Cd6S3SeTe2 (space group Cm) was studied in DFT (LDA) (remark: doubtful: it includes the strain energy of another functional's geometry), where its energy of formation equals -0.5 eV/atom.
Within optB88-vdW, Sc3Se2S (space group Immm) (remark: doubtful: it includes the strain energy of another functional's geometry) is found to have an energy of formation of -1.9 eV/atom.
BaGa2B2O7 (space group R32, rhombohedral) was studied in DFT-PBEsol, where its energy of formation equals -2.4 eV/atom.
Within OFR2, Ti3Ir2NiPb2Si (space group Amm2, orthorhombic) (remark: doubtful: it includes the strain energy of another functional's geometry) is found to have an energy of formation of -0.4 eV/atom.
Within PET-MAD-S 1.6 (machine-learned potential), SrPd2Pb2 (space group P4/nmm) is found to have an energy of formation of -0.5 eV/atom.
In3AlN3P (space group P3m1, trigonal) was studied in DFT-r2SCAN, where its energy of formation equals -0.3 eV/atom.
WMoRuCo (space group Pmm2, orthorhombic) was studied in RPA@r2SCAN, where its energy of formation equals 0.1 eV/atom.
Rh2Sn3Pb (space group Fmm2) was studied in r2SCAN+rVV10, where its energy of formation equals -0.3 eV/atom.